First-principles data

formula  symmetry  case  functional  result
Mo3Ta3C4  P4mm  neutral V_{Ta} defect (site 1 of 3), 40-atom supercell  HSE06  density of states within about 0.4 eV of the Fermi level 0.348 states/eV per atom
YSr2S3  P-3m1  -  rev-vdW-DF2  density of states within about 0.4 eV of the Fermi level 0.256 states/eV per atom
PtNi2  -  (010) film, about 11 Å thick, with Fe for the outermost Ni  HISS  computed band gap 0.00 eV
Pd3S  Cmcm  P substituting for S, 1 in 8  r2SCAN  substitution energy -0.49 eV
NiTiGe  P-62m  Zn_{Ni} defect, dopant: Zn, 11.1%  r2SCAN  lattice constant a 6.227 Å; lattice constant c 3.724 Å; mean distance from the doped site to its 12 nearest neighbours 2.721 Å; change in volume per atom 1.164 %
In3PdTi2Zr10  Pmm2  closely spaced impurity pair  HSEsol  density of states within about 0.4 eV of the Fermi level 0.847 states/eV per atom
WRh3  Pm-3m  (111) surface, 11.0 Å film  vdW-DF3-opt2  density of states within about 0.2 eV of the Fermi level 0.780 states/eV per atom
(001)-oriented CoFe5Hf6 surface  Immm  19.8-Å-thick slab  r2SCAN  computed band gap 0.00 eV